Relaxed structures from a DFT study of a neutral S atom on C's site in H-covered diamond(001)-2×1

They can include metastable forms and reference structures, such as a clean host or a free molecule. Learned potentials proposed many of the starting structures, and made any amorphous part.

A slab (C223H32S, net moment 1.4 μB), relaxed in r2SCAN+rVV10 with the first 48 atoms held:
256
Lattice="10.0618 0 0 0 10.0618 0 0 0 25" pbc="T T F"
H 1.184 0 6
H 3.847 0 6
H 6.215 0 6
H 8.878 0 6
H 1.184 2.515 6
H 3.847 2.515 6
H 6.215 2.515 6
H 8.878 2.515 6
H 1.184 5.031 6
H 3.847 5.031 6
H 6.215 5.031 6
H 8.878 5.031 6
H 1.184 7.546 6
H 3.847 7.546 6
H 6.215 7.546 6
H 8.878 7.546 6
C 0.8 0 7.01
C 4.231 0 7.01
C 5.831 0 7.01
C 9.262 0 7.01
C 0.8 2.515 7.01
C 4.231 2.515 7.01
C 5.831 2.515 7.01
C 9.262 2.515 7.01
C 0.8 5.031 7.01
C 4.231 5.031 7.01
C 5.831 5.031 7.01
C 9.262 5.031 7.01
C 0.8 7.546 7.01
C 4.231 7.546 7.01
C 5.831 7.546 7.01
C 9.262 7.546 7.01
C 1.258 1.258 7.785
C 3.773 1.258 7.785
C 6.289 1.258 7.785
C 8.804 1.258 7.785
C 1.258 3.773 7.785
C 3.773 3.773 7.785
C 6.289 3.773 7.785
C 8.804 3.773 7.785
C 1.258 6.289 7.785
C 3.773 6.289 7.785
C 6.289 6.289 7.785
C 8.804 6.289 7.785
C 1.258 8.804 7.785
C 3.773 8.804 7.785
C 6.289 8.804 7.785
C 8.804 8.804 7.785
C 2.514 1.258 8.623
C 7.549 1.255 8.62
C 2.514 3.775 8.624
C 7.548 3.774 8.622
C 2.514 6.29 8.625
C 7.547 6.289 8.624
C 2.514 8.804 8.624
C 7.55 8.8 8.62
C 0 1.259 8.783
C 5.031 1.255 8.78
C 5.031 3.774 8.781
C 10.06 3.776 8.783
C 5.029 6.289 8.783
C 10.059 6.292 8.782
C 0 8.805 8.783
C 5.03 8.801 8.781
C 2.514 2.518 9.545
C 7.551 2.514 9.541
C 2.512 5.035 9.548
C 7.546 5.034 9.546
C 7.545 7.544 9.55
C 2.514 10.06 9.546
C 7.555 10.051 9.536
C 0.001 0 9.635
C 5.034 2.514 9.629
C 10.06 2.519 9.635
C 5.029 5.032 9.635
C 10.057 5.038 9.634
C 2.513 7.548 9.552
C 5.028 7.545 9.638
C 10.059 7.549 9.638
C 5.034 10.056 9.629
C 1.267 0.002 10.484
C 1.266 2.524 10.481
C 3.761 2.514 10.475
C 6.31 2.507 10.467
C 8.794 2.518 10.485
C 1.259 5.044 10.481
C 3.758 5.034 10.484
C 6.302 5.033 10.478
C 8.789 5.037 10.486
C 3.757 7.546 10.49
C 6.296 7.541 10.488
C 8.79 7.548 10.489
C 1.265 7.552 10.49
C 6.318 10.042 10.46
C 3.76 10.056 10.476
C 8.796 10.06 10.483
C 6.333 1.222 11.328
C 1.266 1.262 11.369
C 3.768 1.25 11.354
C 8.798 1.258 11.373
C 1.254 3.796 11.363
C 3.758 3.773 11.365
C 6.313 3.776 11.355
C 8.788 3.781 11.376
C 1.261 6.299 11.382
C 3.751 6.289 11.385
C 6.293 6.284 11.382
C 8.784 6.294 11.382
C 1.267 8.812 11.382
C 3.757 8.804 11.379
C 6.303 8.796 11.373
C 8.79 8.807 11.379
C 5.08 1.201 12.189
C 2.492 3.81 12.249
C 5.049 3.762 12.229
C 0 1.266 12.269
C 2.512 1.26 12.256
C 7.557 1.25 12.259
C 7.545 3.778 12.269
C 10.052 3.789 12.269
C 2.503 6.303 12.281
C 5.015 6.279 12.277
C 7.535 6.291 12.277
C 10.051 6.3 12.274
C 2.511 8.815 12.277
C 5.029 8.793 12.266
C 7.543 8.804 12.273
C 10.058 8.813 12.272
C 5.173 2.424 12.994
C 2.428 2.554 13.089
C 2.511 0.017 13.167
C 7.547 0.002 13.156
C 10.059 0.012 13.169
C 7.562 2.516 13.15
C 10.049 2.533 13.169
C 5.01 5.012 13.186
C 7.53 5.035 13.163
C 10.044 5.047 13.173
C 2.489 5.055 13.176
C 5.02 7.543 13.173
C 2.504 7.562 13.169
C 7.536 7.55 13.163
C 10.051 7.559 13.172
C 5.043 10.05 13.153
C 6.324 2.501 14.03
C 1.266 0.018 14.063
C 3.761 0 14.058
C 6.301 -0.001 14.052
C 8.785 0.011 14.057
C 1.247 2.544 14.07
C 8.785 2.527 14.056
S 3.829 2.618 14.062
C 6.278 5.033 14.061
C 8.769 5.044 14.061
C 1.246 5.056 14.072
C 3.716 5.079 14.098
C 1.259 7.565 14.066
C 3.745 7.566 14.068
C 6.29 7.55 14.06
C 8.777 7.558 14.06
C 6.3 1.259 14.944
C 8.783 1.272 14.949
C 6.257 3.78 14.941
C 3.771 1.198 15.032
C 1.265 1.28 14.956
C 1.235 3.812 14.978
C 8.763 3.789 14.952
C 1.248 6.314 14.967
C 3.733 6.33 14.974
C 6.28 6.297 14.955
C 8.77 6.303 14.954
C 1.26 8.825 14.957
C 3.751 8.816 14.96
C 6.293 8.811 14.95
C 8.779 8.818 14.95
C 3.636 3.939 15.143
C 5.045 1.261 15.825
C 10.05 1.28 15.795
C 4.995 3.815 15.842
C 10.026 3.799 15.804
C 5.011 6.312 15.807
C 10.036 6.311 15.801
C 5.024 8.819 15.799
C 10.047 8.824 15.794
C 2.495 1.28 15.932
C 7.535 1.271 15.896
C 7.511 3.784 15.897
C 2.482 6.325 15.932
C 7.523 6.303 15.899
C 2.499 8.828 15.912
C 7.532 8.819 15.896
C 2.437 3.851 16.004
C 10.046 0.021 16.645
C 5.034 0.008 16.667
C 5.008 2.538 16.671
C 10.038 2.538 16.653
C 5.011 5.068 16.683
C 10.028 5.06 16.662
C 5.016 7.567 16.656
C 10.038 7.57 16.65
C 7.533 0.016 16.826
C 7.522 2.532 16.825
C 7.516 5.049 16.828
C 7.525 7.566 16.825
C 2.497 0.02 16.852
C 2.485 2.55 16.876
C 2.455 5.089 16.908
C 2.49 7.577 16.85
C 8.873 0.022 17.631
C 6.182 2.537 17.65
C 8.865 2.535 17.637
C 8.856 5.055 17.642
C 6.185 7.568 17.644
C 8.863 7.572 17.635
C 1.142 0.023 17.651
C 3.855 0.02 17.654
C 6.194 0.015 17.653
C 1.132 2.54 17.664
C 3.843 2.539 17.671
C 1.116 5.075 17.686
C 3.837 5.067 17.686
C 6.181 5.059 17.658
C 1.133 7.574 17.656
C 3.849 7.573 17.654
C 9.217 1.277 18.448
C 9.218 8.83 18.447
C 0.774 1.28 18.464
C 4.21 1.275 18.47
C 5.833 1.277 18.462
C 0.763 3.801 18.477
C 4.206 3.799 18.482
C 5.83 3.797 18.467
C 9.207 3.795 18.454
C 0.751 6.326 18.481
C 4.209 6.324 18.481
C 5.834 6.318 18.468
C 9.199 6.32 18.456
C 0.777 8.831 18.46
C 4.211 8.827 18.464
C 5.836 8.822 18.463
H 1.194 1.275 19.474
H 3.788 1.264 19.479
H 6.263 1.281 19.468
H 8.781 1.272 19.451
H 1.177 3.793 19.489
H 3.791 3.79 19.494
H 6.264 3.794 19.471
H 8.767 3.789 19.456
H 1.168 6.334 19.493
H 3.791 6.343 19.491
H 6.268 6.326 19.472
H 8.753 6.326 19.454
H 1.197 8.831 19.469
H 3.785 8.828 19.472
H 6.264 8.813 19.47
H 8.783 8.835 19.451

A slab (C223H32S), relaxed in r2SCAN+rVV10 with the first 48 atoms held:
256
Lattice="10.0618 0 0 0 10.0618 0 0 0 25" pbc="T T F"
H 1.184 0 6
H 3.847 0 6
H 6.215 0 6
H 8.878 0 6
H 1.184 2.515 6
H 3.847 2.515 6
H 6.215 2.515 6
H 8.878 2.515 6
H 1.184 5.031 6
H 3.847 5.031 6
H 6.215 5.031 6
H 8.878 5.031 6
H 1.184 7.546 6
H 3.847 7.546 6
H 6.215 7.546 6
H 8.878 7.546 6
C 0.8 0 7.01
C 4.231 0 7.01
C 5.831 0 7.01
C 9.262 0 7.01
C 0.8 2.515 7.01
C 4.231 2.515 7.01
C 5.831 2.515 7.01
C 9.262 2.515 7.01
C 0.8 5.031 7.01
C 4.231 5.031 7.01
C 5.831 5.031 7.01
C 9.262 5.031 7.01
C 0.8 7.546 7.01
C 4.231 7.546 7.01
C 5.831 7.546 7.01
C 9.262 7.546 7.01
C 1.258 1.258 7.785
C 3.773 1.258 7.785
C 6.289 1.258 7.785
C 8.804 1.258 7.785
C 1.258 3.773 7.785
C 3.773 3.773 7.785
C 6.289 3.773 7.785
C 8.804 3.773 7.785
C 1.258 6.289 7.785
C 3.773 6.289 7.785
C 6.289 6.289 7.785
C 8.804 6.289 7.785
C 1.258 8.804 7.785
C 3.773 8.804 7.785
C 6.289 8.804 7.785
C 8.804 8.804 7.785
C 2.514 1.255 8.624
C 7.548 1.257 8.622
C 2.514 3.773 8.624
C 7.55 3.777 8.619
C 2.514 6.289 8.625
C 7.55 6.294 8.619
C 2.514 8.802 8.626
C 7.547 8.804 8.624
C 5.03 1.258 8.781
C 10.06 1.254 8.783
C 0 3.771 8.783
C 5.031 3.776 8.779
C 0 6.287 8.784
C 5.029 6.292 8.781
C 5.028 8.804 8.783
C 10.059 8.8 8.783
C 2.514 2.513 9.546
C 7.551 2.517 9.54
C 2.514 5.033 9.546
C 7.556 5.045 9.533
C 2.511 10.057 9.55
C 7.546 10.058 9.546
C -0.001 2.511 9.636
C 5.034 2.518 9.628
C 0.002 5.03 9.635
C 5.035 5.038 9.627
C 2.511 7.545 9.553
C 5.026 7.548 9.639
C 7.544 7.549 9.55
C 10.058 7.543 9.639
C 5.028 10.06 9.635
C 10.056 10.053 9.635
C 1.267 2.504 10.484
C 3.761 2.517 10.475
C 6.313 2.526 10.463
C 8.794 2.511 10.485
C 1.268 5.026 10.486
C 3.759 5.037 10.475
C 8.797 5.032 10.482
C 6.322 5.054 10.453
C 1.264 7.538 10.492
C 3.755 7.547 10.491
C 8.788 7.543 10.489
C 6.294 7.554 10.489
C 1.259 10.047 10.483
C 3.757 10.059 10.485
C 6.301 10.06 10.478
C 8.788 10.055 10.487
C 6.338 3.816 11.317
C 1.255 1.232 11.367
C 8.787 1.249 11.378
C 3.758 1.259 11.366
C 6.312 1.256 11.352
C 1.269 3.763 11.373
C 3.77 3.782 11.351
C 8.799 3.771 11.373
C 1.266 6.277 11.383
C 3.755 6.288 11.379
C 6.302 6.298 11.371
C 8.789 6.285 11.38
C 1.258 8.791 11.385
C 3.748 8.804 11.387
C 6.289 8.81 11.384
C 8.78 8.798 11.383
C 5.051 1.28 12.223
C 5.089 3.84 12.172
C 2.493 1.219 12.255
C 10.052 1.238 12.271
C 7.542 1.252 12.268
C 0.002 3.76 12.271
C 2.517 3.762 12.262
C 7.558 3.781 12.255
C 2.509 6.273 12.279
C 5.026 6.301 12.266
C 7.541 6.288 12.272
C 10.056 6.276 12.274
C 2.499 8.787 12.285
C 5.009 8.818 12.281
C 7.53 8.801 12.278
C 10.047 8.79 12.276
C 5.176 2.632 12.966
C 2.443 2.468 13.102
C 7.56 2.514 13.148
C 5.041 5.043 13.147
C 4.999 0.029 13.193
C 10.052 2.492 13.172
C 2.511 5.005 13.168
C 7.544 5.027 13.155
C 10.057 5.013 13.171
C 2.499 7.525 13.172
C 5.014 7.55 13.174
C 7.53 7.54 13.164
C 10.047 7.529 13.174
C 2.484 10.033 13.183
C 10.039 10.042 13.176
C 7.522 10.057 13.164
C 6.318 2.533 14.017
C 6.297 5.028 14.05
S 3.866 2.368 14.063
C 1.252 2.477 14.075
C 8.782 2.498 14.056
C 1.264 5.003 14.065
C 3.759 5.015 14.057
C 8.781 5.015 14.057
C 1.253 7.521 14.069
C 3.738 7.519 14.072
C 6.282 7.54 14.061
C 8.771 7.53 14.061
C 1.238 10.03 14.078
C 3.701 10.007 14.115
C 8.761 10.045 14.062
C 6.266 10.06 14.062
C 6.235 1.249 14.938
C 6.293 3.766 14.94
C 8.778 3.752 14.948
C 6.286 6.276 14.949
C 1.225 1.208 14.987
C 8.752 1.236 14.954
C 1.263 3.74 14.958
C 3.77 3.807 15.022
C 1.255 6.259 14.959
C 3.746 6.264 14.959
C 8.773 6.268 14.95
C 1.24 8.77 14.972
C 3.722 8.753 14.981
C 6.269 8.792 14.957
C 8.761 8.784 14.955
C 3.598 1.074 15.173
C 4.972 1.202 15.85
C 10.014 1.223 15.808
C 10.044 3.741 15.796
C 5.036 3.757 15.822
C 5.017 6.264 15.8
C 10.04 6.26 15.795
C 5 8.773 15.811
C 10.026 8.773 15.804
C 7.497 1.241 15.895
C 2.493 3.734 15.929
C 7.527 3.753 15.893
C 2.492 6.252 15.914
C 7.524 6.267 15.895
C 2.471 8.755 15.942
C 7.512 8.783 15.899
C 2.417 1.159 16.025
C 10.039 4.999 16.646
C 4.995 2.481 16.673
C 10.028 2.483 16.656
C 5.026 5.011 16.666
C 5.007 7.515 16.658
C 10.028 7.513 16.653
C 4.997 10.014 16.691
C 10.016 10.023 16.667
C 7.511 2.491 16.824
C 2.491 4.996 16.85
C 7.525 5.006 16.823
C 7.516 7.518 16.824
C 7.503 10.036 16.828
C 2.472 2.467 16.885
C 2.48 7.503 16.855
C 2.436 9.988 16.927
C 8.852 2.487 17.637
C 8.863 4.999 17.629
C 6.177 7.514 17.645
C 8.851 7.51 17.635
C 8.84 10.028 17.644
C 1.121 2.48 17.67
C 3.832 2.481 17.677
C 6.171 2.483 17.65
C 1.134 4.996 17.652
C 3.848 4.999 17.653
C 6.187 5.005 17.652
C 1.122 7.507 17.661
C 3.84 7.508 17.658
C 1.101 10.003 17.699
C 3.823 10.011 17.698
C 6.17 10.023 17.661
C 9.204 3.745 18.448
C 9.206 6.251 18.446
C 0.747 1.219 18.484
C 4.197 1.221 18.49
C 5.822 1.224 18.47
C 9.19 1.227 18.456
C 0.762 3.741 18.466
C 4.202 3.746 18.471
C 5.826 3.744 18.462
C 0.766 6.25 18.461
C 4.203 6.253 18.464
C 5.83 6.259 18.462
C 0.732 8.753 18.49
C 4.201 8.754 18.488
C 5.828 8.762 18.471
C 9.181 8.76 18.458
H 8.763 3.752 19.449
H 8.768 6.245 19.449
H 1.159 1.23 19.498
H 3.783 1.233 19.503
H 6.26 1.228 19.472
H 8.745 1.234 19.455
H 1.182 3.748 19.477
H 6.258 3.741 19.466
H 3.78 3.763 19.481
H 1.187 6.249 19.471
H 3.776 6.251 19.472
H 6.259 6.268 19.469
H 1.147 8.742 19.503
H 3.785 8.728 19.5
H 6.265 8.752 19.474
H 8.728 8.752 19.454

A slab (C223H32S, net moment 1.4 μB), relaxed in r2SCAN+rVV10 with the first 48 atoms held:
256
Lattice="10.0618 0 0 0 10.0618 0 0 0 25" pbc="T T F"
H 1.184 0 6
H 3.847 0 6
H 6.215 0 6
H 8.878 0 6
H 1.184 2.515 6
H 3.847 2.515 6
H 6.215 2.515 6
H 8.878 2.515 6
H 1.184 5.031 6
H 3.847 5.031 6
H 6.215 5.031 6
H 8.878 5.031 6
H 1.184 7.546 6
H 3.847 7.546 6
H 6.215 7.546 6
H 8.878 7.546 6
C 0.8 0 7.01
C 4.231 0 7.01
C 5.831 0 7.01
C 9.262 0 7.01
C 0.8 2.515 7.01
C 4.231 2.515 7.01
C 5.831 2.515 7.01
C 9.262 2.515 7.01
C 0.8 5.031 7.01
C 4.231 5.031 7.01
C 5.831 5.031 7.01
C 9.262 5.031 7.01
C 0.8 7.546 7.01
C 4.231 7.546 7.01
C 5.831 7.546 7.01
C 9.262 7.546 7.01
C 1.258 1.258 7.785
C 3.773 1.258 7.785
C 6.289 1.258 7.785
C 8.804 1.258 7.785
C 1.258 3.773 7.785
C 3.773 3.773 7.785
C 6.289 3.773 7.785
C 8.804 3.773 7.785
C 1.258 6.289 7.785
C 3.773 6.289 7.785
C 6.289 6.289 7.785
C 8.804 6.289 7.785
C 1.258 8.804 7.785
C 3.773 8.804 7.785
C 6.289 8.804 7.785
C 8.804 8.804 7.785
C 2.514 1.256 8.624
C 7.548 1.257 8.622
C 2.514 3.773 8.623
C 7.549 3.776 8.62
C 2.514 6.289 8.624
C 7.55 6.293 8.62
C 2.514 8.802 8.625
C 7.547 8.804 8.624
C 5.031 1.257 8.781
C 10.06 1.254 8.783
C 0 3.772 8.783
C 5.031 3.776 8.78
C 0 6.288 8.783
C 5.03 6.292 8.781
C 5.029 8.804 8.783
C 10.059 8.801 8.783
C 2.514 2.513 9.545
C 7.551 2.516 9.541
C 2.514 5.033 9.546
C 7.555 5.042 9.536
C 7.545 7.549 9.55
C 2.512 10.058 9.548
C 7.546 10.058 9.546
C 5.034 2.517 9.629
C 10.06 2.512 9.635
C 0.001 5.031 9.635
C 5.034 5.037 9.629
C 2.513 7.545 9.552
C 5.028 7.548 9.638
C 10.059 7.544 9.638
C 5.029 10.06 9.635
C 10.057 10.054 9.634
C 1.266 2.507 10.482
C 3.761 2.517 10.475
C 6.31 2.524 10.467
C 8.794 2.512 10.485
C 1.267 5.029 10.484
C 3.76 5.037 10.476
C 8.796 5.033 10.483
C 6.319 5.051 10.459
C 1.265 7.54 10.49
C 3.757 7.547 10.49
C 8.79 7.544 10.489
C 6.296 7.552 10.488
C 1.259 10.048 10.481
C 3.758 10.059 10.484
C 6.302 10.059 10.478
C 8.789 10.056 10.486
C 6.333 3.809 11.328
C 1.254 1.235 11.363
C 3.758 1.258 11.365
C 6.313 1.255 11.355
C 8.788 1.25 11.377
C 1.266 3.768 11.369
C 3.768 3.78 11.354
C 8.798 3.773 11.373
C 1.267 6.281 11.382
C 3.757 6.288 11.379
C 6.303 6.296 11.373
C 8.79 6.286 11.379
C 1.261 8.794 11.382
C 3.751 8.804 11.385
C 6.293 8.809 11.382
C 8.783 8.799 11.382
C 2.492 1.221 12.249
C 5.049 1.269 12.229
C 5.08 3.83 12.189
C 10.052 1.242 12.269
C 7.545 1.253 12.269
C 0 3.765 12.269
C 2.512 3.77 12.256
C 7.557 3.781 12.259
C 2.511 6.278 12.277
C 5.029 6.3 12.266
C 7.543 6.289 12.273
C 10.058 6.28 12.273
C 2.503 8.79 12.281
C 5.015 8.814 12.277
C 7.535 8.802 12.277
C 10.051 8.793 12.274
C 5.172 2.607 12.993
C 2.428 2.477 13.089
C 5.01 0.019 13.186
C 7.562 2.515 13.15
C 10.049 2.498 13.169
C 2.511 5.014 13.167
C 5.042 5.043 13.153
C 7.547 5.029 13.156
C 10.058 5.019 13.169
C 2.504 7.53 13.17
C 5.02 7.55 13.173
C 7.536 7.542 13.163
C 10.051 7.534 13.172
C 2.489 10.038 13.176
C 10.044 10.046 13.173
C 7.53 10.058 13.163
C 6.324 2.53 14.03
S 3.83 2.412 14.062
C 1.247 2.487 14.07
C 8.785 2.503 14.056
C 1.266 5.012 14.063
C 3.761 5.031 14.058
C 6.301 5.032 14.052
C 8.785 5.02 14.057
C 1.258 7.528 14.066
C 3.744 7.527 14.068
C 6.289 7.543 14.06
C 8.776 7.535 14.06
C 1.246 10.037 14.072
C 3.716 10.013 14.099
C 8.769 10.049 14.061
C 6.278 10.06 14.061
C 6.256 1.251 14.941
C 6.3 3.772 14.944
C 8.783 3.759 14.949
C 1.235 1.219 14.978
C 8.763 1.242 14.953
C 1.265 3.751 14.956
C 3.771 3.833 15.032
C 1.26 6.268 14.957
C 3.751 6.276 14.96
C 6.292 6.281 14.95
C 8.779 6.274 14.95
C 1.248 8.778 14.967
C 3.732 8.763 14.974
C 6.28 8.795 14.955
C 8.769 8.789 14.954
C 3.635 1.091 15.143
C 4.995 1.215 15.842
C 10.026 1.232 15.805
C 5.044 3.769 15.825
C 10.05 3.751 15.795
C 5.024 6.273 15.799
C 10.047 6.268 15.794
C 5.011 8.781 15.807
C 10.036 8.782 15.801
C 7.511 1.246 15.897
C 2.495 3.75 15.932
C 7.535 3.76 15.896
C 2.499 6.264 15.912
C 7.532 6.274 15.896
C 2.482 8.767 15.932
C 7.522 8.789 15.899
C 2.437 1.179 16.004
C 10.046 5.009 16.646
C 5.008 2.492 16.67
C 10.037 2.492 16.653
C 5.033 5.023 16.667
C 5.016 7.525 16.656
C 10.037 7.523 16.651
C 5.01 10.024 16.683
C 10.028 10.033 16.662
C 7.522 2.499 16.825
C 7.533 5.015 16.826
C 7.525 7.527 16.825
C 7.516 10.043 16.828
C 2.485 2.48 16.876
C 2.497 5.01 16.852
C 2.49 7.516 16.85
C 2.454 10.004 16.909
C 6.181 2.493 17.65
C 8.864 2.495 17.637
C 8.873 5.009 17.631
C 6.185 7.524 17.644
C 8.863 7.52 17.635
C 8.855 10.037 17.642
C 1.132 2.49 17.664
C 3.843 2.492 17.671
C 1.141 5.008 17.651
C 3.855 5.011 17.654
C 6.194 5.016 17.653
C 1.133 7.518 17.656
C 3.848 7.52 17.654
C 1.116 10.018 17.686
C 3.836 10.025 17.686
C 6.18 10.033 17.658
C 9.217 3.754 18.448
C 9.218 6.262 18.447
C 0.762 1.23 18.477
C 4.206 1.232 18.483
C 5.83 1.233 18.467
C 9.206 1.236 18.454
C 0.774 3.751 18.464
C 4.21 3.756 18.47
C 5.833 3.754 18.462
C 0.776 6.262 18.46
C 4.21 6.266 18.464
C 5.836 6.271 18.463
C 0.751 8.766 18.482
C 4.209 8.768 18.481
C 5.834 8.774 18.468
C 9.198 8.772 18.456
H 1.176 1.238 19.489
H 3.79 1.241 19.494
H 6.264 1.237 19.471
H 8.766 1.241 19.456
H 1.193 3.756 19.474
H 3.788 3.767 19.479
H 6.263 3.75 19.467
H 8.78 3.759 19.451
H 1.197 6.262 19.47
H 3.784 6.265 19.472
H 6.264 6.279 19.469
H 8.783 6.257 19.451
H 3.791 8.749 19.491
H 1.167 8.758 19.493
H 6.268 8.766 19.472
H 8.752 8.766 19.454

A slab (C223H32S), relaxed in r2SCAN+rVV10 with the first 48 atoms held:
256
Lattice="10.0618 0 0 0 10.0618 0 0 0 25" pbc="T T F"
H 1.184 0 6
H 3.847 0 6
H 6.215 0 6
H 8.878 0 6
H 1.184 2.515 6
H 3.847 2.515 6
H 6.215 2.515 6
H 8.878 2.515 6
H 1.184 5.031 6
H 3.847 5.031 6
H 6.215 5.031 6
H 8.878 5.031 6
H 1.184 7.546 6
H 3.847 7.546 6
H 6.215 7.546 6
H 8.878 7.546 6
C 0.8 0 7.01
C 4.231 0 7.01
C 5.831 0 7.01
C 9.262 0 7.01
C 0.8 2.515 7.01
C 4.231 2.515 7.01
C 5.831 2.515 7.01
C 9.262 2.515 7.01
C 0.8 5.031 7.01
C 4.231 5.031 7.01
C 5.831 5.031 7.01
C 9.262 5.031 7.01
C 0.8 7.546 7.01
C 4.231 7.546 7.01
C 5.831 7.546 7.01
C 9.262 7.546 7.01
C 1.258 1.258 7.785
C 3.773 1.258 7.785
C 6.289 1.258 7.785
C 8.804 1.258 7.785
C 1.258 3.773 7.785
C 3.773 3.773 7.785
C 6.289 3.773 7.785
C 8.804 3.773 7.785
C 1.258 6.289 7.785
C 3.773 6.289 7.785
C 6.289 6.289 7.785
C 8.804 6.289 7.785
C 1.258 8.804 7.785
C 3.773 8.804 7.785
C 6.289 8.804 7.785
C 8.804 8.804 7.785
C 2.505 1.241 8.608
C 7.548 1.257 8.629
C 2.518 3.773 8.62
C 7.548 3.773 8.63
C 2.505 6.305 8.608
C 7.548 6.29 8.629
C 2.514 8.804 8.626
C 7.547 8.804 8.627
C 5.045 1.244 8.772
C -0.001 1.256 8.787
C 0.001 3.773 8.789
C 5.034 3.773 8.78
C -0.001 6.29 8.787
C 5.045 6.302 8.772
C -0.001 8.804 8.786
C 5.035 8.804 8.784
C 2.499 2.483 9.523
C 2.499 5.063 9.523
C 5.06 2.492 9.618
C 7.551 2.514 9.556
C 10.059 2.514 9.643
C 7.551 5.032 9.556
C 10.059 5.033 9.643
C 5.06 5.054 9.618
C 7.548 7.548 9.555
C 10.06 7.548 9.642
C 2.511 7.554 9.551
C 5.037 7.553 9.64
C 2.511 10.055 9.551
C 5.037 10.055 9.64
C 7.548 10.061 9.555
C 10.06 10.061 9.642
C 3.77 2.373 10.399
C 3.77 5.173 10.399
C 1.263 2.506 10.499
C 6.308 2.509 10.499
C 8.793 2.514 10.497
C 1.263 5.04 10.499
C 6.308 5.038 10.499
C 8.793 5.032 10.497
C 1.266 7.55 10.493
C 6.304 7.55 10.493
C 8.793 7.548 10.494
C 3.763 7.568 10.491
C 3.763 10.04 10.491
C 1.266 10.059 10.493
C 6.304 10.059 10.493
C 8.793 10.061 10.494
S 3.648 3.773 11.304
C 3.766 1.214 11.389
C 1.265 1.251 11.389
C 6.307 1.253 11.389
C 8.791 1.255 11.388
C 1.222 3.773 11.401
C 6.33 3.773 11.398
C 8.788 3.773 11.391
C 1.265 6.295 11.389
C 3.766 6.332 11.389
C 6.307 6.293 11.389
C 8.791 6.291 11.388
C 1.268 8.804 11.387
C 3.761 8.804 11.387
C 6.305 8.804 11.388
C 8.791 8.804 11.387
C 2.508 1.249 12.284
C 5.041 1.252 12.28
C 7.55 1.255 12.286
C 10.058 1.254 12.281
C 7.562 3.773 12.287
C 10.031 3.773 12.287
C 2.508 6.297 12.284
C 5.041 6.295 12.28
C 7.55 6.292 12.286
C 10.058 6.292 12.281
C 2.513 8.804 12.282
C 5.034 8.804 12.279
C 7.548 8.804 12.283
C 10.06 8.804 12.279
C 2.381 3.773 12.397
C 5.163 3.773 12.38
C 2.495 2.494 13.209
C 5.052 2.504 13.203
C 7.551 2.511 13.175
C 10.052 2.51 13.183
C 5.052 5.043 13.203
C 7.551 5.036 13.175
C 10.052 5.036 13.183
C 2.495 5.052 13.209
C 5.034 7.549 13.18
C 7.548 7.548 13.172
C 10.06 7.548 13.178
C 2.513 7.55 13.173
C 2.513 10.058 13.173
C 5.034 10.059 13.18
C 7.548 10.06 13.172
C 10.06 10.06 13.178
C 3.759 -0.001 14.067
C 1.255 2.503 14.088
C 3.759 2.515 14.079
C 6.316 2.503 14.086
C 8.787 2.512 14.073
C 1.255 5.044 14.088
C 3.759 5.031 14.079
C 6.316 5.043 14.086
C 8.788 5.035 14.073
C 1.269 7.549 14.069
C 3.759 7.547 14.067
C 6.307 7.548 14.069
C 8.789 7.548 14.068
C 1.269 10.06 14.069
C 6.307 10.06 14.069
C 8.789 10.06 14.068
C 1.264 1.25 14.969
C 3.76 1.255 14.963
C 6.309 1.251 14.968
C 8.789 1.254 14.963
C 1.265 3.773 14.969
C 3.759 3.773 14.966
C 6.307 3.773 14.968
C 8.788 3.773 14.962
C 1.264 6.296 14.969
C 3.76 6.292 14.963
C 6.309 6.296 14.968
C 8.789 6.292 14.963
C 1.27 8.804 14.96
C 3.759 8.804 14.958
C 6.304 8.804 14.96
C 8.789 8.804 14.96
C 5.033 1.256 15.8
C 10.057 1.253 15.804
C 5.033 3.773 15.802
C 10.057 3.773 15.804
C 5.033 6.291 15.8
C 10.057 6.293 15.804
C 5.031 8.804 15.797
C 10.06 8.804 15.799
C 2.513 1.256 15.91
C 7.548 1.253 15.913
C 2.513 3.773 15.912
C 7.548 3.773 15.912
C 2.513 6.291 15.91
C 7.548 6.293 15.913
C 2.515 8.804 15.906
C 7.547 8.804 15.909
C 5.031 2.514 16.651
C 10.059 2.514 16.654
C 5.031 5.032 16.651
C 10.059 5.033 16.654
C 5.031 7.548 16.651
C 10.059 7.549 16.654
C 5.031 10.06 16.651
C 10.059 10.059 16.654
C 2.514 2.514 16.837
C 7.547 2.514 16.838
C 2.514 5.032 16.837
C 7.547 5.032 16.838
C 2.515 7.548 16.835
C 7.547 7.549 16.839
C 2.515 10.061 16.835
C 7.547 10.06 16.839
C 1.166 -0.001 17.644
C 3.863 -0.001 17.642
C 1.166 2.515 17.644
C 3.863 2.515 17.643
C 6.197 2.515 17.644
C 8.894 2.515 17.647
C 1.166 5.032 17.644
C 3.863 5.031 17.643
C 6.197 5.032 17.644
C 8.894 5.032 17.647
C 1.166 7.547 17.644
C 3.863 7.547 17.642
C 6.197 7.547 17.644
C 8.894 7.548 17.648
C 6.197 10.061 17.644
C 8.894 10.06 17.648
C 0.811 1.257 18.455
C 4.219 1.257 18.454
C 5.841 1.257 18.455
C 9.251 1.257 18.457
C 0.81 3.773 18.455
C 4.219 3.773 18.454
C 5.841 3.773 18.455
C 9.25 3.773 18.457
C 0.811 6.289 18.455
C 4.219 6.289 18.454
C 5.841 6.29 18.455
C 9.251 6.29 18.457
C 0.812 8.804 18.456
C 4.219 8.804 18.454
C 5.84 8.804 18.455
C 9.252 8.804 18.46
H 1.239 1.257 19.462
H 3.791 1.257 19.46
H 6.267 1.257 19.462
H 8.825 1.257 19.465
H 1.238 3.773 19.462
H 3.792 3.773 19.461
H 6.267 3.773 19.462
H 8.825 3.773 19.464
H 1.239 6.289 19.462
H 3.791 6.29 19.46
H 6.267 6.29 19.462
H 8.825 6.29 19.465
H 1.241 8.804 19.462
H 3.791 8.804 19.461
H 6.267 8.804 19.462
H 8.826 8.804 19.467
